Computed values

## orthorhombic Pt3 Sb2 (space group Ibam)
r²SCAN+D3(BJ) results
formation energy: -0.38 eV per atom

## monoclinic Ba5 Bi2 O2 (space group C2/m)
HSE06 results
formation energy: -1.73 eV per atom

## SrPdP (space group P63/mmc)
r2SCAN results
formation energy: -1.13 eV per atom

## trigonal Br6 Li2 Pt1 (space group P-31m), two-dimensional crystal, 1 layer
rVV10 results
formation energy: -1.08 eV per atom

## monoclinic Ag3 Au1 Ca2 Ge2 S8 (space group P2)
PET-OMAD-S (machine-learned potential) results
formation energy: -0.69 eV per atom

## monoclinic Mo1 S6 Sn1 W1 (space group Cm)
LDA results
remark: doubtful: it includes the strain energy of another functional's geometry
formation energy: -0.65 eV per atom

## monoclinic Co3 In2 O8 (space group C2/m)
HSE06 results
remark: doubtful: it includes the strain energy of another functional's geometry
formation energy: -1.34 eV per atom

## trigonal Ag2 Al1 Cu2 (space group P3m1)
PBEsol results
formation energy: 0.03 eV per atom